When the etch step (*GeH)(*Si)2Si(OH) + HF(g) → (*GeH)(*Si)2SiF + H2O(g) (HF replacing OH) on Si₀.₅Ge₀.₅(100) with coadsorbed OH (on every dimer Si) and H (on every dimer Ge) in an alternating-side pattern along the row (at the Si that starts bonded to O at 1.66, Si at 2.35, Si at 2.36 and Ge at 2.47 Å, whose 1.66 Å bond breaks, 1.22 nm² cell) is calculated with HSE06-D3(BJ)//r2SCAN+rVV10 (remark: its k-points omit Γ, so the gap may be too wide; one random arrangement of the alloy), the calculated E_gap (thin slab, incl. surface states, before reaction) is 1.89 eV, the slab valence band maximum (VBM) including surface states, relative to vacuum, before reaction is -4.99 eV, the pre-reaction lowest unoccupied energy level of the slab with respect to vacuum is -3.10 eV, the calculated thin-slab band gap including surface states at the transition state is 1.90 eV, the calculated electronic gap of the thin product slab (surface states included, no gas-phase products present) is 1.89 eV and the vacuum-referenced energy of the slab's highest occupied state after reaction and desorption of any volatile product is -5.17 eV.
When the etch step (*Ge)GeH2F + H2O(g) → *GeH + GeH2F(OH)(g) (H2O breaking the last Ge-Ge back bond) on (111) surface of germanium with every outermost atom terminated by a single hydrogen atom (1.25 nm² cell) is calculated with HSE06-D3(BJ)//r2SCAN+rVV10 (remark: its k-points omit Γ, so the gap may be too wide), the calculated E_gap (thin slab, incl. surface states, before reaction) is 1.82 eV, the slab valence band maximum (VBM) including surface states, relative to vacuum, before reaction is -5.00 eV, the pre-reaction lowest unoccupied energy level of the slab with respect to vacuum is -3.18 eV, the calculated thin-slab band gap including surface states at the transition state is 1.80 eV, the calculated electronic gap of the thin product slab (surface states included, no gas-phase products present) is 1.82 eV and the vacuum-referenced energy of the slab's highest occupied state after reaction and desorption of any volatile product is -4.87 eV.
We ran HSE06-D3(BJ)//r2SCAN+rVV10 on the etch step (*Si)(*SiH)2Si• + SF6(g) → (*Si)(*SiH)2SiF + SF5(g) (the dangling bond taking F from SF6) on (110) surface of silicon with every outermost atom terminated by a single hydrogen atom (1.25 nm² cell) (remark: its k-points omit Γ, so the gap may be too wide) and found that its calculated E_gap (thin slab, incl. surface states, before reaction) is 1.57 eV, its slab valence band maximum (VBM) including surface states, relative to vacuum, before reaction is -5.28 eV, its pre-reaction lowest unoccupied energy level of the slab with respect to vacuum is -3.71 eV, its calculated thin-slab band gap including surface states at the transition state is 1.21 eV, its calculated electronic gap of the thin product slab (surface states included, no gas-phase products present) is 2.51 eV and its vacuum-referenced energy of the slab's highest occupied state after reaction and desorption of any volatile product is -5.69 eV.
When the reaction O-GeMe3* + H → O-GeMe2* + CH4 (ligand's removal by a hydrogen atom; following O-H* + GeMe4 → O-GeMe3* + CH4; the grafted Ge is bonded to one O of the surface) on hydroxylated α-cristobalite SiO₂(101) (single silanols, 4.9 OH/nm²) (1.63 nm² cell) is calculated with r2SCAN+rVV10, the calculated energy gap of the unreacted thin slab including surface states is 6.00 eV, the calculated band gap of the thin slab at the transition state (surface states included) is 1.81 eV and the calculated final-state band gap Eg of the thin slab (with surface states, without any gas-phase product) is 1.96 eV.
We ran HSE06-D3(BJ)//r2SCAN+rVV10 on a neutral Sc atom on Al's site in AlN(0001̄) covered with H (H on three top atoms in four, 1.00 nm² cell) (remark: its k-points omit Γ, so the gap may be too wide) and found that its calculated slab band gap including surface states, Sc in the second atomic layer is 3.86 eV, its highest occupied state of the slab with Sc in the second atomic layer, with respect to vacuum is -4.53 eV, its slab LUMO energy with Sc in the second atomic layer, vacuum-referenced is -0.67 eV, its calculated gap of the thin slab with its surface states (with Sc in the fourth atomic layer) is 3.73 eV, its highest occupied level of the slab (with Sc in the fourth atomic layer, relative to vacuum) is -4.39 eV and its lowest unoccupied level of the slab (with Sc in the fourth atomic layer, relative to vacuum) is -0.65 eV.
We ran HSE06-D3(BJ)//r2SCAN+rVV10 on the etch step (*N)2(*NH)SiH + HF(g) → (*N)2(*NH)SiF + H2(g) (HF replacing H) on Si-H/NH-terminated β-Si₃N₄(0001) at 6.0 and 6.0 nm⁻² respectively (1.50 nm² cell) and found that its calculated E_gap (thin slab, incl. surface states, before reaction) is 4.91 eV, its slab valence band maximum (VBM) including surface states, relative to vacuum, before reaction is -5.74 eV, its pre-reaction lowest unoccupied energy level of the slab with respect to vacuum is -0.83 eV, its calculated thin-slab band gap including surface states at the transition state is 4.97 eV, its calculated electronic gap of the thin product slab (surface states included, no gas-phase products present) is 4.94 eV and its vacuum-referenced energy of the slab's highest occupied state after reaction and desorption of any volatile product is -5.87 eV.
We ran HSE06-D3(BJ)//r2SCAN+rVV10 on the etch step *Zn + *OH + HBr(g) → *Zn-Br + H2O(g) (HBr turning OH into H2O; once the site has reacted with 1 HBr) on bare (101̄0) surface of wurtzite ZnO (1.34 nm² cell) and found that its calculated E_gap (thin slab, incl. surface states, before reaction) is 2.54 eV, its slab valence band maximum (VBM) including surface states, relative to vacuum, before reaction is -6.87 eV, its pre-reaction lowest unoccupied energy level of the slab with respect to vacuum is -4.34 eV, its calculated electronic gap of the thin product slab (surface states included, no gas-phase products present) is 2.55 eV, its vacuum-referenced energy of the slab's highest occupied state after reaction and desorption of any volatile product is -7.03 eV and its position of the slab's lowest empty electronic level after the step and loss of any gaseous product (vacuum level set to zero) is -4.49 eV.
We ran HSE06-D3(BJ)//r2SCAN+rVV10 on the etch step *YF2 + HCl(g) → *YF2-Cl + H (on 1 O) (HCl splitting its H-Cl bond) on fluorinated (111) surface of bixbyite Y₂O₃ (9.3 F per nm²) (at a site with one Y that starts bonded to O at 2.20, O at 2.22, O at 2.28, O at 2.33, F at 2.29 and F at 2.38 Å, 1.94 nm² cell) (remark: one edge is a state of the slab's back; the surface has many forms, and lower ones may exist) and found that its calculated E_gap (thin slab, incl. surface states, before reaction) is 4.44 eV, its slab valence band maximum (VBM) including surface states, relative to vacuum, before reaction is -6.30 eV, its pre-reaction lowest unoccupied energy level of the slab with respect to vacuum is -1.87 eV and its calculated thin-slab band gap including surface states with the products adsorbed is 4.42 eV.
We ran r2SCAN+rVV10 on the reaction SiH3(NiPr2) → SiH3* + NiPr2* (dissociative adsorption) on bare HfO₂(1̄11) in the monoclinic phase (1.31 nm² cell) and found that its calculated energy gap of the unreacted thin slab including surface states is 4.52 eV, its calculated band gap of the thin slab at the transition state (surface states included) is 2.77 eV and its calculated band gap of the thin slab with adsorbed products (surface states included) is 2.66 eV.
We ran HSE06-D3(BJ)//r2SCAN+rVV10 on the etch step *PH + HF(g) → F (on 1 In) + *PH-H (HF splitting its H-F bond; once the site has reacted with 1 HF) on bare InP(110) (1.47 nm² cell) (remark: its k-points omit Γ, so the gap may be too wide) and found that its calculated E_gap (thin slab, incl. surface states, before reaction) is 2.29 eV, its slab valence band maximum (VBM) including surface states, relative to vacuum, before reaction is -6.14 eV, its pre-reaction lowest unoccupied energy level of the slab with respect to vacuum is -3.85 eV and its calculated thin-slab band gap including surface states with the products adsorbed is 2.29 eV.
We ran HSE06-D3(BJ)//r2SCAN+rVV10 on the reaction Sb2(g) → Sb2* (adsorption of a growth species) on pristine AlAs(110) (1.36 nm² cell) (remark: its k-points omit Γ, so the gap may be too wide) and found that its calculated Eg of the thin slab (surface states included) before adsorption is 2.20 eV, its E_HOMO (vs. vacuum) of the slab before adsorption is -6.00 eV, its LUMO of the slab before adsorption vs. vacuum is -3.80 eV, its calculated gap of the thin slab including surface states, with the molecule adsorbed is 1.86 eV, its slab HOMO level with the molecule adsorbed, relative to the vacuum level is -5.52 eV and its lowest unoccupied orbital energy of the slab–adsorbate system, relative to vacuum is -3.65 eV.
We ran HSE06-D3(BJ)//r2SCAN+rVV10 on the etch step *GaF2 + F2(g) → *GaF2-F + F (on 1 P), where F is shared with Ga (F2 splitting its F-F bond; once the site has reacted with 2 F2) on uncovered GaP (110) crystal face (1.25 nm² cell) (remark: its k-points omit Γ, so the gap may be too wide) and found that its calculated E_gap (thin slab, incl. surface states, before reaction) is 2.31 eV, its slab valence band maximum (VBM) including surface states, relative to vacuum, before reaction is -6.90 eV and its pre-reaction lowest unoccupied energy level of the slab with respect to vacuum is -4.59 eV.
When the reaction O-H* + Ta(OEt)5 → O-Ta(OEt)4* + EtOH (first ligand exchange) on hydroxylated α-Al₂O₃(0001), with 15.3 bridging OH per nm² (1.37 nm² cell) is calculated with HSE06-D3(BJ)//r2SCAN+rVV10 (remark: crowded by its periodic images), the calculated band gap of the thin slab at the transition state (surface states included) is 5.58 eV.
We ran r2SCAN+rVV10 on the etch step *GeBr2 + HBr(g) → *GeBr2-Br + H (on 1 O) (HBr splitting its H-Br bond; once the site has reacted with 2 HBr) on bare rutile GeO2(110) (1.07 nm² cell) (remark: sensitive to the slab's thickness) and found that its calculated E_gap (thin slab, incl. surface states, before reaction) is 2.22 eV and its calculated thin-slab band gap including surface states at the transition state is 1.50 eV.
We ran HSE06-D3(BJ)//r2SCAN+rVV10 on the reaction F* + H* → HF(g) (recombinative desorption) at two neighbouring top atoms (Si-F and Si-H) on otherwise H-covered 4H-SiC(0001) (0.98 nm² cell) (remark: its k-points omit Γ, so the gap may be too wide) and found that its calculated energy gap of the unreacted thin slab including surface states is 3.75 eV, its highest occupied orbital energy E_HOMO of the unreacted slab (vacuum level at zero) is -6.74 eV, its lowest unoccupied energy level of the starting slab with respect to vacuum is -3.00 eV, its calculated final-state band gap Eg of the thin slab (with surface states, without any gas-phase product) is 2.12 eV, its E_HOMO − E_vac of the slab after the reaction step with any gaseous product removed is -5.54 eV and its slab ε_LUMO referenced to the vacuum level (after the step, any evolved gas removed) is -3.42 eV.
When the etch step (*O)Si(OH)3 + H2O(g) → *OH + Si(OH)4(g) (H2O breaking the last Si-O back bond, with a neighbouring group of the surface as the proton's relay; once the site has reacted with 2 H2O) on amorphous Si₂N₂O surface with 1.7 NH₂/nm², 3.4 OH/nm² and 3.4 NH/nm² (at the Si that starts bonded to O at 1.62, O at 1.62, O at 1.63 and O at 1.63 Å, whose 1.62 Å bond breaks, 1.18 nm² cell) is calculated with r2SCAN+rVV10 (remark: its edge-sharing tetrahedra may be unusually reactive; one patch of a glass that a learned potential made; one site of one small amorphous model; the surface is metastable, as it has a lower form), the calculated electronic gap of the thin product slab (surface states included, no gas-phase products present) is 4.42 eV.
When the etch step *Ga + *NH + HCl(g) + H2O(g) → *Ga-Cl + *NH-H + H2O(g) (HCl splitting its H-Cl bond over Ga and NH, with H2O as the proton's relay) on (101̄0)-oriented GaN with one Ga–NH₂ bond per surface Ga and one N–H bond per surface N (0.99 nm² cell) is calculated with r2SCAN+rVV10, the calculated E_gap (thin slab, incl. surface states, before reaction) is 2.56 eV and the calculated electronic gap of the thin product slab (surface states included, no gas-phase products present) is 2.57 eV.
We ran r2SCAN+rVV10 on the reaction N2H4(g) + H* → N2H3* + H2(g) (exchange with a surface group; the molecule's H atom bonds to the surface group's H atom, and the rest of the molecule stays on the surface) at a surface Al atom on (101̄0) face of AlN, otherwise bare (1.23 nm² cell) (remark: its k-points omit Γ, so the gap may be too wide; the saddle covers only a later part of the step; the saddle may be that of another motion) and found that its calculated band gap of the thin slab at the transition state (surface states included) is 3.22 eV.
We ran r2SCAN+rVV10 on the reaction ZnEt2 → ZnEt* + Et* (dissociative adsorption) on monolayer h-BN (1.35 nm² cell) and found that its calculated energy gap of the unreacted thin slab including surface states is 5.59 eV, its calculated band gap of the thin slab at the transition state (surface states included) is 4.42 eV and its calculated band gap of the thin slab with adsorbed products (surface states included) is 4.14 eV.
When the etch step *Cu + *OH + HBr(g) → *Cu-Br + H2O(g) (HBr turning OH into H2O; once the site has reacted with 1 HBr) on uncovered Cu₂O (111) crystal face (1.24 nm² cell) is calculated with HSE06-D3(BJ)//r2SCAN+rVV10 (remark: the surface is metastable, as it has a lower form), the calculated E_gap (thin slab, incl. surface states, before reaction) is 1.93 eV, the slab valence band maximum (VBM) including surface states, relative to vacuum, before reaction is -5.87 eV, the pre-reaction lowest unoccupied energy level of the slab with respect to vacuum is -3.94 eV, the calculated electronic gap of the thin product slab (surface states included, no gas-phase products present) is 0.98 eV, the vacuum-referenced energy of the slab's highest occupied state after reaction and desorption of any volatile product is -5.93 eV and the position of the slab's lowest empty electronic level after the step and loss of any gaseous product (vacuum level set to zero) is -4.95 eV.